Simulation summary

When the (10-10) surface of Y4Zn3Sn in R-3m (7.3 Å film) is calculated with DFT (r2SCAN), the theoretical band-gap energy is 0.0 eV.
When MnO (manganese(II) oxide) in P4_2/mmc is calculated with hybrid DFT (HSE06), the theoretical band-gap energy is 0.0 eV. In experiments on MnO (Fm-3m), the band gap is 3.7 eV.
We ran r²SCAN+SOC on the (010) surface of Ti3Ir2CuGaAl2 in Amm2 (18.6 Å film) and found that its theoretical band-gap energy is 0.0 eV.
When Mg3Y3PtSi2(10-10) in P-62m (12.4 Å film) is calculated with hybrid DFT (HSE06), the theoretical band-gap energy is 0.0 eV.